Calculated properties

- amorphous Si3N4, surface groups: 4.3 NH2/nm² + 4.3 NH/nm², reaction N-H* + Ru(EtCp)2 → N-Ru(EtCp)* + EtCpH (Ru(EtCp)2 = bis(ethylcyclopentadienyl)ruthenium) at a full inhibitor layer of trichloro(propyl)silane (bound by Si(nPr)Cl3 + H* → SiC3H7Cl2* + HCl; 2.6 per nm²), A = 1.16 nm² per cell: rev-vdW-DF2//r²SCAN+rVV10 (remark: not checked against measurements; a higher saddle may lie on the way; its edge-sharing tetrahedra may be unusually reactive; one patch of a glass that a learned potential made; the slab has a lower form) apparent activation energy relative to the separated reactants 3.34 eV, activation barrier from the adsorbed state 4.15 eV, transition-state energy difference between the inhibited and uninhibited surfaces (inhibited − uninhibited, each at its best site) 1.72 eV
- SiO2(101) surface (α-cristobalite) bearing 4.9 OH/nm² as single silanols, reaction O-Sn(NMe2)3* + OH → O-Sn(NMe2)2(OH)* + NMe2 (ligand's substitution by a radical; following O-H* + Sn(NMe2)4 → O-Sn(NMe2)3* + HNMe2; the grafted Sn is bonded to one O of the surface), A = 1.63 nm² per surface cell: HSE06-D3(BJ)//r²SCAN+rVV10 (remark: not checked against measurements; the saddle may be that of another motion) TS energy vs. separated reactants -1.66 eV, ΔE‡_rev (adsorbed products) 0.23 eV
- clean Ru(0001), reaction MoOF4 → MoOF3* + F*, A = 1.01 nm² per cell: r²SCAN+rVV10 (remark: this method missed its lab check on barriers; a higher saddle may lie on the way) apparent activation energy relative to the separated reactants -2.27 eV
- bare TiN(100) surface, reaction Ru(EtCp)2 → C14H17Ru* + H* (by C-H scission, on the surface's metal atoms; Ru(EtCp)2 = bis(ethylcyclopentadienyl)ruthenium) at a full inhibitor layer of CF3COOH (bound by CF3COOH → C2O2F3* + ½ H2; 5.6 per nm²), A = 1.78 nm² per cell: optB88-vdW//r²SCAN+rVV10 (remark: not checked against measurements; from a constrained structure, not a true saddle) apparent activation energy relative to the separated reactants 3.34 eV, activation barrier from the adsorbed state 4.37 eV, transition-state energy difference between the inhibited and uninhibited surfaces (inhibited − uninhibited, each at its best site) 3.13 eV